We ran PET-OMat-S (machine-learned potential) on TiIrGeSi (P4mm) and found that its elastic constant C11 is 237.0 GPa, its elastic constant C12 is 108.9 GPa, its elastic constant C13 is 111.7 GPa, its elastic constant C33 is 174.7 GPa and its elastic constant C44 is -35.41 GPa.
We ran PET-OMAD-S (machine-learned potential) on InAuSb2 (P3m1) and found that its elastic constant C11 is 43.59 GPa, its elastic constant C12 is 47.29 GPa, its elastic constant C13 is 51.09 GPa, its elastic constant C33 is 83.62 GPa and its elastic constant C44 is 6.48 GPa.
We ran EAM (force field) on trigonal Al₂Cu₂Ag (P3m1) and found that its elastic constant C11 is 104.4 GPa, its elastic constant C12 is 108.3 GPa, its elastic constant C13 is 66.51 GPa, its elastic constant C33 is 123.7 GPa and its elastic constant C44 is 15.44 GPa.
We ran PBEsol on tetragonal Ru₃WMo₄ (P4/mmm) (remark: doubtful: the cell is unstable against strain in DFT) and found that its elastic constant C11 is 253.7 GPa, its elastic constant C12 is 399.4 GPa, its elastic constant C13 is 220.2 GPa, its elastic constant C33 is 428.8 GPa and its elastic constant C44 is 118.0 GPa.
We ran SevenNet-0 (machine-learned potential) on trigonal AgCaCl₃ (P3̄1m) (remark: doubtful: it relaxed to a cell whose proportions differ from the given one's by over 8%) and found that its elastic constant C11 is 32.66 GPa, its elastic constant C12 is 17.03 GPa, its elastic constant C13 is 3.05 GPa, its elastic constant C33 is 6.36 GPa and its elastic constant C44 is 0.26 GPa.
When cubic VK₃Se₄ (I4̄3m) is calculated with PET-OMat-S (machine-learned potential), the elastic constant C11 is 33.44 GPa, the elastic constant C12 is 5.30 GPa and the elastic constant C44 is -2.77 GPa.
When Al3W2V (P4/mmm) is calculated with PBEsol (remark: doubtful: the cell is unstable against strain in DFT), the elastic constant C11 is 154.4 GPa, the elastic constant C12 is 228.5 GPa, the elastic constant C13 is 124.2 GPa, the elastic constant C33 is 367.4 GPa and the elastic constant C44 is 88.84 GPa.
When HfPt3B (Pm-3m) is calculated with MACE-MPA-0 (machine-learned potential) (remark: doubtful: the cell is unstable against strain in DFT), the elastic constant C11 is 280.0 GPa, the elastic constant C12 is 151.4 GPa and the elastic constant C44 is -25.85 GPa.
When tetragonal Pt₂HfSi₂ (I4/mmm) is calculated with PET-OMat-S (machine-learned potential), the elastic constant C11 is 35.16 GPa, the elastic constant C12 is 344.2 GPa, the elastic constant C13 is 152.0 GPa, the elastic constant C33 is 294.2 GPa and the elastic constant C44 is 45.40 GPa.
When rhombohedral RhSrCl₆ (R3̄m) is calculated with SevenNet-l3i5 (machine-learned potential) (remark: doubtful: it relaxed to a cell whose proportions differ from the given one's by over 8%), the elastic constant C11 is 12.55 GPa, the elastic constant C12 is 7.48 GPa, the elastic constant C13 is 10.91 GPa, the elastic constant C33 is 52.62 GPa and the elastic constant C44 is 6.62 GPa.
We ran HSE06 on trigonal Hf₃GeSn₂ (P3m1) (remark: doubtful: the cell is unstable against strain in DFT) and found that its elastic constant C11 is 90.83 GPa, its elastic constant C12 is 57.68 GPa, its elastic constant C13 is 74.83 GPa, its elastic constant C33 is 176.8 GPa and its elastic constant C44 is -426.6 GPa.
We ran PET-OMAD-S (machine-learned potential) on tetragonal GaPt₂LaGe (I4mm) and found that its elastic constant C11 is 146.1 GPa, its elastic constant C12 is 72.65 GPa, its elastic constant C13 is 103.2 GPa, its elastic constant C33 is 172.8 GPa and its elastic constant C44 is 57.83 GPa.
When Sc2Au3Zn (P-3m1) is calculated with PBEsol (remark: doubtful: the cell is unstable against strain in DFT), the elastic constant C11 is 106.5 GPa, the elastic constant C12 is 174.3 GPa, the elastic constant C13 is 80.11 GPa, the elastic constant C33 is 194.0 GPa and the elastic constant C44 is -4.11 GPa.
When rhombohedral Al₃Cu₃Ag₂ (R32) is calculated with PET-OMAD-S (machine-learned potential) (remark: doubtful: the cell is unstable against strain in DFT), the elastic constant C11 is 120.9 GPa, the elastic constant C12 is 132.8 GPa, the elastic constant C13 is 91.64 GPa, the elastic constant C33 is 140.1 GPa and the elastic constant C44 is 28.10 GPa.
When hexagonal RuTiGe (P6̄m2) is calculated with SevenNet-l3i5 (machine-learned potential), the elastic constant C11 is 122.1 GPa, the elastic constant C12 is 291.0 GPa, the elastic constant C13 is 126.2 GPa, the elastic constant C33 is 268.4 GPa and the elastic constant C44 is 0.68 GPa.
When tetragonal Hg₂BC₂ (I4/mmm) is calculated with PET-OMat-S (machine-learned potential), the elastic constant C11 is 140.4 GPa, the elastic constant C12 is 82.66 GPa, the elastic constant C13 is 42.13 GPa, the elastic constant C33 is 102.1 GPa and the elastic constant C44 is 25.21 GPa.
We ran PET-MAD-S 1.6 (machine-learned potential) on trigonal Mo₆N (P3̄1m) and found that its elastic constant C11 is 253.9 GPa, its elastic constant C12 is 259.7 GPa, its elastic constant C13 is 159.3 GPa, its elastic constant C33 is 310.6 GPa and its elastic constant C44 is -7.96 GPa.
When tetragonal CaSiAs₂ (I4̄2d) is calculated with PBEsol (remark: doubtful: the cell is unstable against strain in DFT), the elastic constant C11 is 123.8 GPa, the elastic constant C12 is 49.57 GPa, the elastic constant C13 is 35.25 GPa, the elastic constant C33 is 41.21 GPa and the elastic constant C44 is 15.92 GPa.
We ran PBEsol on tetragonal ordered MgS₀.₅Se₀.₅ (P4̄m2) (remark: doubtful: the cell is unstable against strain in DFT) and found that its elastic constant C11 is 94.12 GPa, its elastic constant C12 is 6.05 GPa, its elastic constant C13 is 22.48 GPa, its elastic constant C33 is 165.1 GPa and its elastic constant C44 is -40.41 GPa.
When tetragonal V₃HfN₄ (I4/mmm) is calculated with GFN1-xTB (tight binding), the elastic constant C11 is 297.8 GPa, the elastic constant C12 is 161.5 GPa, the elastic constant C13 is 147.8 GPa, the elastic constant C33 is 333.7 GPa and the elastic constant C44 is -5.34 GPa.
When trigonal In₂Pd₃ (P3̄m1) is calculated with MACE-MPA-0 (machine-learned potential), the elastic constant C11 is 96.73 GPa, the elastic constant C12 is 105.9 GPa, the elastic constant C13 is 50.10 GPa, the elastic constant C33 is 162.7 GPa and the elastic constant C44 is 16.33 GPa.
When tetragonal ZnTaGe₂ (P4/nmm) is calculated with PET-OMat-S (machine-learned potential) (remark: doubtful: the cell is unstable against strain in DFT), the elastic constant C11 is 166.4 GPa, the elastic constant C12 is 138.3 GPa, the elastic constant C13 is 93.35 GPa, the elastic constant C33 is 129.1 GPa and the elastic constant C44 is -42.40 GPa.
We ran LDA on SnSiAs2 (I-42d) (remark: doubtful: the cell is unstable against strain in DFT) and found that its elastic constant C11 is 111.6 GPa, its elastic constant C12 is 67.47 GPa, its elastic constant C13 is 39.31 GPa, its elastic constant C33 is 40.15 GPa and its elastic constant C44 is 19.25 GPa.
When InNbF6 (Fm-3m) is calculated with SevenNet-0 (machine-learned potential), the elastic constant C11 is 38.84 GPa, the elastic constant C12 is 5.20 GPa and the elastic constant C44 is 0.18 GPa.